First-principles data

Crystal, Case, Theory, Remark, Result
bare Cu(100), "ordered monolayer of the amine C8H19N (R-NH2 → RNH2*, R = octyl), 4.51 molecules per nm², 2 per cell", r2SCAN+rVV10 on rev-vdW-DF2 geometries, not checked against measurements, substrate work function before coating 4.65 eV
one Au atom on defect-free freestanding single-layer InSe, -, HSE06+rVV10 on r2SCAN+rVV10 geometries, not checked against measurements; may not be converged; a trap on the path costs more to leave, through-sheet diffusion barrier from where the atom lands 0.41 eV